Simulation summary

| formula | symmetry | system | method | result |
|---|---|---|---|---|
| Tl3In3Al2S8 | Cc | - | hybrid DFT (HSE06) | calculated direct band gap 2.42 eV |
| titanium oxide (Ti6O11) | C2/m | face: (0 0 1) | DFT (r2SCAN) | relative area of the {001} form in the equilibrium morphology 25 % |
| lithium tantalum oxide (LiTa5O13) | Pc | - | hybrid DFT (HSE06) | calculated direct band gap 4.47 eV; calculated band gap in the presence of spin-orbit coupling 4.00 eV |
| YAgBi22Al8O48 | P1 | - | r2SCANh | E_f -1.75 eV/atom |
| Ba6 Cu6 La3 O25 Ta3 | Cmmm | - | DFT (r2SCAN) | weight fraction released as O2 in the first step 0.6 % |
| barium yttrium tin phosphide (BaYSnP3) | Cmcm | - | DFT (r2SCAN) | E_f -1.03 eV/atom |
| silver nickel vanadium oxide (AgNiVO4) | R-3 | - | r2SCAN+rVV10 | magnetic moment per atom 0.00 Bohr magnetons per atom |
| thallium aluminum oxide (TlAlO2) | R32 | - | DFT (r2SCAN) | elastic shear modulus 42 GPa; Young's modulus 107 GPa |
| B1 I1 S1 | Pca21 | - | r2SCAN+rVV10 | calculated density 4.26 g/cc; ΔE vs. competing phases 62 meV per atom; cohesion energy 3.88 eV/atom |
| orthorhombic NaTaO3 | Pnma | - | DFT (r2SCAN) | elastic shear modulus 103 GPa; Young's modulus 247 GPa |
| zirconium titanium nitride (Zr2Ti2N3) | C2/m | H_i | DFT (r2SCAN) | binding energy E_b of one inserted H atom 0.55 eV; partial atomic volume of a single added H atom 0.8 Å³; M_tot(host cell + one H atom) − M_tot(host cell) 0.00 μB |
| La1 Mg2 N4 P1 | P3121 | - | DFT (r2SCAN) | magnetic moment per atom 0.00 Bohr magnetons per atom |
| titanium vanadium molybdenum nitride (TiVMoN3) | P21/m | - | DFT (r2SCAN) | bulk modulus B_0 335 GPa |
| rubidium vanadium fluoride (RbVF6) | R-3 | - | hybrid DFT (HSE06) | calculated energy band gap 5.14 eV |
| iridium silicide (IrSi2) | Pbca | - | hybrid DFT (HSE06) | calculated energy band gap 0.00 eV |
| CaPd9Hg2 intermetallic | Fmmm | (100) slab | DFT (r2SCAN) | γ_surf 1.30 J/m2 |
| As1 Ga3 S3 | Cmc21 | - | r2SCAN+rVV10 | calculated density 4.07 g/cc; ΔE vs. competing phases 20 meV per atom; cohesion energy 3.74 eV/atom |
| Al1 Cu1 Hg1 Te4 Zn1 | Pc | - | HSE06 with spin-orbit coupling | calculated energy band gap 1.30 eV |
| Ba1 Bi2 Ca6 O6 Si1 | Cmcm | - | hybrid DFT (HSE06) | calculated energy band gap 1.72 eV |
| Sc2SeS | R-3m | - | DFT (LDA) | elastic shear modulus 55 GPa; Young's modulus 140 GPa |
| strontium titanium ruthenium antimonide (SrTi2RuSb) | P4/nmm | - | DFT (r2SCAN) | magnetic moment per atom 0.00 Bohr magnetons per atom |
| sodium platinum cadmium silicide (NaPt4CdSi2) | I4/mmm | - | DFT (r2SCAN) | E_f -0.25 eV/atom |
| MgIr2Sn2 intermetallic | P-3m1 | - | DFT (r2SCAN) | E_f -0.35 eV/atom |
| yttrium silicide (YSi3) | Cmcm | - | r2SCAN+rVV10 | atomic volume 18.9 Å^3/atom |
| SbS | C2/c | - | DFT-PBEsol | E_f -0.20 eV/atom |
| titanium tantalum boride (TiTaB3) | Cmcm | - | DFT (r2SCAN) | atomic volume 9.6 Å^3/atom |
| Co2ZnGa intermetallic | I4/mmm | - | DFT (r2SCAN) | maximum local moment m_max 1.19 μB; spontaneous magnetization 0.00 T; magnitude of the spin polarisation of the Fermi-level density of states 0.00 %; lowest energy among non-FM spin configurations, referenced to FM -35 meV per magnetic atom |
| Th13N14 | R-3m | - | DFT (r2SCAN) | surface energy for the energetically favored orientation and termination 0.90 J/m2; work function of the most stable termination of the lowest-energy surface 3.91 eV |
| Cu6Ge4Si6P12S | I-43m | - | hybrid DFT (HSE06) | calculated energy band gap 1.50 eV |
| nickel platinum silicide (NiPtSi2) | P21/m | isolated P solute atom | DFT (r2SCAN) | P solution enthalpy 0.09 eV; ΔH_sol(P) at saturation 0.78 eV; P-induced volume change per dopant atom 0.2 Å³; change in heat of solution ΔH_sol on going from the elemental reference to saturation 0.69 eV |
| lithium strontium boride (Li2Sr3B26) | Pbam | - | hybrid DFT (HSE06) | calculated direct band gap 0.99 eV; calculated band gap in the presence of spin-orbit coupling 0.88 eV |
| Pd5Te8 | P-3m1 | - | r2SCAN+rVV10 | E_f -0.33 eV/atom |